With harmonic transition-state theory on RPBE//rev-vdW-DF2, we obtain for the reaction RuCp(CO)2* → Ru(CO)2* + (Cp)* on Ru(0001) (remark: a much lower path may exist; DFT didn't follow the whole path) a log10 of the forward rate constant in s⁻¹ (200 °C) of 1.2, a log10 of the forward rate constant in s⁻¹ (300 °C) of 3.4, a log10 of the forward rate constant in s⁻¹ (400 °C) of 5.0 and a log10 of the backward rate constant in s⁻¹ (300 °C, per site at unit coverages) of 6.1.

With harmonic transition-state theory on optB88-vdW//rev-vdW-DF2, we obtain for O–P bond cleavage in adsorbed PO on Rh(111), leaving O* and P* (remark: the same calculation in rev-vdW-DF2 missed its lab check on barriers) a log10 of the forward rate constant in s⁻¹ (200 °C) of -1.5, a log10 of the forward rate constant in s⁻¹ (300 °C) of 1.0, a log10 of the forward rate constant in s⁻¹ (400 °C) of 2.7 and a log10 of the backward rate constant in s⁻¹ (300 °C, per site at unit coverages) of 3.2.